Calculated properties

DFT (r2SCAN) gives the (11-20) facet of ditantalum nitride (P-31m, #162) (film thickness 7.9 Å) a surface energy of 3.39 J/m2.